Compound; Space group; Case; Functional; Remark; Result
amorphous In-Ga-Zn oxide (In:Ga:Zn = 2:1:2); -; "O atom (neighbours In at 2.09 Å (which has 4 O), In at 2.12 Å (5 O), Zn at 2.17 Å (4 O), In at 2.18 Å (5 O); 2.32 Å from the defect) at an O vacancy (charge +2; the missing O was bonded to 2 In, 1 Ga and 1 Zn; nearest metals Ga at 2.1 Å, Zn at 2.4 Å, In at 2.4 Å, In at 2.7 Å and Ga at 3.0 Å), 1 eV broadening, energy scale calibrated to ZnO's measured peak"; LAK with a full core hole on r2SCAN geometries; "not checked against measurements; a learned potential made the glass; includes a lasting rearrangement of the glass"; "peak cross-section of the O K-edge absorption (1st of 3 peaks) 1.06 Mb; peak cross-section of the O K-edge absorption (2nd of 3 peaks) 0.64 Mb; peak cross-section of the O K-edge absorption (3rd of 3 peaks) 0.46 Mb"
ZnCl2 bulk; Pna21; etch reaction ZnCl2(s) + 2 PEt3(g) → ZnCl2(PEt3)2(g); rev-vdW-DF2//r2SCAN+rVV10; only r2SCAN+rVV10 has a lab check's verdict; overall reaction energy per atom removed -0.81 eV
4H-SiC; -; defect pair of C-site S and Si-site Ga (S_C–Ga_Si), 4H polytype, charge 0, spin 1/2, on the hexagonal site of C and the hexagonal site of Si, about C1 symmetry, nucleus: Si with 4 C at 1.87 to 1.89 Å, 3.1 Å from the atom with the most spin; HSE06 hybrid DFT; "may not be the lowest state of this charge; the cell is far too small for this state; sensitive to the k-mesh; rough, as it's sensitive to the k-mesh; the isotropic part lacks core polarization"; "isotropic ²⁹Si hyperfine coupling a -34.3 MHz; axial ²⁹Si hyperfine coupling b (A∥ = a + 2b) -1.18 MHz"
reaction Rh(EtCp)(chd)* → Rh(cyclo[C(CHCH3)CHCHCHCH])(chd)* + H* on Rh(111) precovered with 5.7 NH per nm²; -; 1.57 nm² cell, chd: 1,3-cyclohexadiene; optB88-vdW//rev-vdW-DF2; "the same calculation in rev-vdW-DF2 missed its lab check on clean surfaces' barriers; the barrier may be too high, as the path starts above the reactants' lowest state; any barrier to entering the layer is left out"; energy of the transition state relative to the gas-phase reactant 0.27 eV
low-cristobalite SiO2(101) carrying 4.9 single silanol (≡Si–OH) sites per nm²; -; etch step (*O)Si(CH3)3 + HF(g) + H2O(g) → *OH + H2O(g) + SiF(CH3)3(g) (HF breaking the last Si-O back bond, with H2O as the proton's relay), in-plane cell area of 1.63 nm²; transition-state theory on rev-vdW-DF2//r2SCAN+rVV10; r2SCAN+rVV10 missed its lab check on barriers; "log10 of the rate constant of crossing the barrier in s⁻¹ (from the adsorbed state, 25 °C) -12.5; log10 of the rate constant of crossing the barrier in s⁻¹ (from the adsorbed state, 250 °C) -2.1; log10 of the rate constant of crossing the barrier in s⁻¹ (from the adsorbed state, 600 °C) 3.4"
WN; Pm-3m, No. 221; S at an interstitial site (S_i), energetically most favorable site, S dislodges N and takes its place, 4 W and 8 N around S, host N moved off regular sites, for H2S decomposing to dissolved S and free H2; RPBE on rescaled r2SCAN geometries; "not checked against measurements; the lowest interstitial has a host atom off its site, which may take a high barrier to reach; in the undisturbed crystal it would dissolve less, bind to vacancies more strongly and perhaps move faster"; "solution energy (without zero-point energy) 3.43 eV; solution energy (with zero-point energy from r2SCAN) 3.37 eV"
galena (PbS); -; Pb-site Pt (Pt_Pb); r2SCAN+rVV10; -; "distance from the Pt atom to its nearest neighbour, S (charge +2) 2.44 Å; displacement of the Pt atom from the lattice site (charge +2) 0.01 Å; distance from the Pt atom to its nearest neighbour, S (charge 0) 2.41 Å; displacement of the Pt atom from the lattice site (charge 0) 0.01 Å; distance from the Pt atom to its nearest neighbour, S (charge -2) 2.30 Å; displacement of the Pt atom from the lattice site (charge -2) 1.71 Å"
the gas-phase ion-pair formation e⁻ + MeSH → SMe⁺ (rearranged) + H⁻ + e⁻; -; parent molecule: methanethiol; CCSD(T)//ωB97X-D3(BJ); not checked against measurements; thermochemical threshold energy at 0 K 10.82 eV
zincblende ZnSe; F-43m, No. 216; Zn vacancy (V_Zn), lowest-energy structure taken separately for each charge; HSEsol; not checked against measurements; "lowest principal value of the elastic dipole (positive if it expands the crystal) (charge 0) -4.6 eV; middle principal value of the elastic dipole (positive if it expands the crystal) (charge 0) 0.6 eV; highest principal value of the elastic dipole (positive if it expands the crystal) (charge 0) 2.6 eV"
ordered Ga0.75Al0.25P; P-43m, No. 215; N at an interstitial site (N_i), alloy with an ordered atomic arrangement; HSE06 hybrid DFT; "a lower state may be missing; this method missed its lab check on levels"; "zero phonon line (hole capture at charge -1) 1.26 eV; relaxation energy (hole capture at charge -1) 0.50 eV; mean phonon energy (hole capture at charge -1) 51 meV; lower bound on the Huang Rhys factor (hole capture at charge -1) 9.7; classical barrier to nonradiative capture (hole capture at charge -1) 0.29 eV; emission peak if radiative (hole capture at charge -1) 0.76 eV"
N,H-codoped polar orthorhombic ZrO2 (Pca2_1) with N on 3.12% and H on 3.12% of the anion sites; -; Zr32O60N2H2 cell at zero stress, coherent polarization reversal in which polar layers become spacers and vice versa; DFT-LDA; not checked against measurements; "switching barrier 51.6 meV per formula unit; energy of the reversed state relative to the start, with the dopants left in place 39.3 meV per formula unit; spontaneous polarization (half the charge switched along c) 54.3 μC/cm²"
surface reaction cyclo[CH(SiH2)CHCHCHCH]* → (C5H5)* + SiH2* over the Si/Ti-terminated (0001) plane of Ti5Si3; -; -; r2SCAN+rVV10//rev-vdW-DF2; "not checked against measurements; run without spin, with rev-vdW-DF2's change with spin added; the program warned about an electronic state"; reaction energy (each species adsorbed separately) -0.99 eV
OH/NH-terminated β-Si3N4(0001) (6.0 and 6.0 nm⁻², respectively); -; ordered monolayer of the silanetriol C7H10O3Si (O-H* + R-Si(OH)3 → O-Si(OH)2R* + H2O, R = benzyl), molecules packed at 2 per nm², 1 to a cell; optB88-vdW on rev-vdW-DF2 geometries; "not checked against measurements; the silanes aren't cross-linked; the uncoated surface has a lower, rebuilt form"; reaction energy per molecule (from the uncoated surface and the gas, negative if favourable) -1.18 eV
Ru-substituting Cu at the [001] symmetric tilt Σ5 (210) grain boundary in CsCl-type RuAl; -; areal solute density 1/1.19 nm⁻²; r2SCAN meta-GGA; "not checked against measurements; the host has moments that may be an artifact"; "Rice-Wang change in the work of separation per solute atom (negative if embrittling) (solute left where the cleavage finds it) -0.23 eV; change in the work of separation per area (solute left where the cleavage finds it) -0.03 J/m²; free-surface segregation energy from a substitutional site in bulk RuAl (negative if bound) (solute left where the cleavage finds it) -0.18 eV"
HfO2/SiO2 on Si0.75Ge0.25(001) strained to Si; -; "Si atom (bonded to 1 P at 2.33 Å, 2 Si at 2.37 to 2.39 Å and 1 Ge at 2.41 Å; bonded to the added P; 4.5 Å into the Si0.75Ge0.25 from the Si0.75Ge0.25/SiO2 interface at the channel's upper face) at P on Si's site with added H (charge 0; 1.9 Å into the Si0.75Ge0.25 from the Si0.75Ge0.25/SiO2 interface at the channel's upper face) in a stack"; PBEsol ΔSCF on HSE06 geometries; "atoms' shifts narrowly missed their lab check; one small model of the interface; the alloy is an ordered stand-in; the frozen core made Si's shifts 12% too large in test molecules"; "core-level Si 2p binding-energy shift (relative to the mean line inside the Si0.75Ge0.25 without the defect) 0.60 eV; initial-state part of the Si 2p shift (relative to the mean line inside the Si0.75Ge0.25 without the defect) 0.61 eV; final-state (screening) part of the Si 2p shift (relative to the mean line inside the Si0.75Ge0.25 without the defect) -0.01 eV"
gas-phase dissociative electron attachment e⁻ + YCl2(OSiMe3) → YCl(OSiMe3) + Cl⁻; -; -; ωB97M-V//ωB97X-D3(BJ); not checked against measurements; thermochemical threshold energy at 0 K 1.78 eV